Calculated properties

Task: estimate the rev-vdW-DF2 result for SiCl2I2 on the Mo/Si-terminated (110) surface of tetragonal MoSi2.
Answer: adsorption zero-point energy difference, adsorbed minus free state -0.01 eV, net QTAIM charge on the adsorbate -0.71 e, adsorption-induced work function change at a coverage of one adsorbate per 1.25 nm² 0.55 eV and largest harmonic frequency of the adsorbed species 468 cm^-1

Q: What does rev-vdW-DF2 give for adsorbed SiF2(CH3)2 on Mo(110)?
A: The adsorption zero-point energy difference, adsorbed minus free state is 0 eV, the net QTAIM charge on the adsorbate is -0.09 e, the adsorption-induced work function change at a coverage of one adsorbate per 1.12 nm² is -0.44 eV and the largest harmonic frequency of the adsorbed species is 3023 cm^-1.

Q: What does rev-vdW-DF2 give for SiBr4* on Si-terminated TiSi(210) (cell axes b < c < a)?
A: The adsorption zero-point energy difference, adsorbed minus free state is 0.01 eV, the net QTAIM charge on the adsorbate is -0.15 e, the adsorption-induced work function change at a coverage of one adsorbate per 0.97 nm² is -0.35 eV and the largest harmonic frequency of the adsorbed species is 462 cm^-1.

Task: estimate the rev-vdW-DF2 result for SiH3Cl adsorbed on Si-terminated ZrSi2(021) (axes c < a < b).
Answer: adsorption zero-point energy difference, adsorbed minus free state 0.02 eV, net QTAIM charge on the adsorbate -0.13 e, adsorption-induced work function change at a coverage of one adsorbate per 0.92 nm² 0.22 eV and largest harmonic frequency of the adsorbed species 2212 cm^-1

Task: estimate the rev-vdW-DF2 result for AlH2Cp adsorbed on Al/Co-terminated CoAl(110).
Answer: adsorption zero-point energy difference, adsorbed minus free state -0.01 eV, net QTAIM charge on the adsorbate -0.60 e, adsorption-induced work function change at a coverage of one adsorbate per 0.91 nm² -0.59 eV and largest harmonic frequency of the adsorbed species 3045 cm^-1

Task: estimate the rev-vdW-DF2 result for atomic iodine adsorbed on nickel (111).
Answer: adsorption zero-point energy difference, adsorbed minus free state 0.01 eV, net QTAIM charge on the adsorbate -0.14 e, adsorption-induced work function change at a coverage of one adsorbate per 0.85 nm² -0.34 eV and largest harmonic frequency of the adsorbed species 124 cm^-1

Q: What does rev-vdW-DF2 give for Si-terminated IrSi(011) slab (axes b < a < c) carrying adsorbed SiF2I2?
A: The adsorption zero-point energy difference, adsorbed minus free state is 0.01 eV, the net QTAIM charge on the adsorbate is 0.06 e, the adsorption-induced work function change at a coverage of one adsorbate per 1.57 nm² is -0.08 eV and the largest harmonic frequency of the adsorbed species is 912 cm^-1.

Task: estimate the rev-vdW-DF2 result for Co(CH2CHCH2)(CO)3 adsorbed on Co/Si-terminated CoSi2(110).
Answer: adsorption zero-point energy difference, adsorbed minus free state 0.01 eV, net QTAIM charge on the adsorbate -0.04 e, adsorption-induced work function change at a coverage of one adsorbate per 1.62 nm² -0.15 eV and largest harmonic frequency of the adsorbed species 3122 cm^-1